MgCN2 in R-3m, +2.4% biaxial strain in the (0001) plane, other dimensions held
functional: PBEsol
hole mass (harmonic mean over directions): 1.222 m_e
energy relative to the unstrained cell: 6.593 meV/atom
mean in-plane stress, positive in tension: 4.141 GPa

BeMoO₄ in I4̄, No. 82
functional: PBE
remark: doubtful
hole mass (harmonic mean over directions): 2.016 m_e

CaCN2 in R-3m
functional: PBE
hole mass (harmonic mean over directions): 0.874 m_e

cubic GaP, under 1.5 GPa
functional: vdW-DF2
hole mass (harmonic mean over directions): 0.215 m_e
experiment: GaP (zincblende, F-43m) at ambient pressure: hole mass = 0.5 m_e (300 K)

GeSiC2 in P-4m2
functional: revPBE+D3(BJ)
hole mass (harmonic mean over directions): 0.427 m_e

CuPt-ordered In₀.₅Al₀.₅P in R3m, No. 160
functional: PBEsol
hole mass (harmonic mean over directions): 0.250 m_e

zinc-blende BP, under 8 GPa
functional: PBEsol
hole mass (harmonic mean over directions): 0.278 m_e

ordered Sc₀.₅Al₀.₅N in P4/mmm, No. 123, uniaxial strain ∥ [110]: -1.5%, transverse dimensions constant
functional: PBEsol
hole mass (harmonic mean over directions): 0.258 m_e
energy relative to the unstrained cell: 3.292 meV/atom
uniaxial stress, positive in tension: -6.998 GPa

antifluorite Na₂S
functional: PBE
remark: doubtful
hole mass (harmonic mean over directions): 0.987 m_e

alpha-GeTe in R3m, No. 160, (0001) in-plane biaxial strain of +1.6%
functional: PBEsol
remark: doubtful
hole mass (harmonic mean over directions): 0.072 m_e
experiment: GeTe (R3m): hole mass = 0.3 m_e (2e+20 carriers per cm³, density-of-states)

cubic CeO₂, ε_[111] = -1%, uniaxial
functional: PBEsol
remark: doubtful
hole mass (harmonic mean over directions): 1.342 m_e

Ga2AlP2Sb in Cm
functional: vdW-DF
remark: doubtful
hole mass (harmonic mean over directions): 0.144 m_e

ordered Sc₀.₇₅Al₀.₂₅N in I4/mmm, No. 139, (001) in-plane biaxial strain of -0.5%
functional: PBE
hole mass (harmonic mean over directions): 0.317 m_e

AlAsBN in R3m, No. 160
functional: LDA
remark: doubtful: the gap is so narrow that the bands may be inverted
hole mass (harmonic mean over directions): 0.313 m_e

ordered In₀.₅Ga₀.₅N in R3̄m, No. 166
functional: LDA
hole mass (harmonic mean over directions): 0.588 m_e

rock-salt BaSe in Fm-3m, -0.5% uniaxial strain along [110]
functional: TASK
hole mass (harmonic mean over directions): 0.565 m_e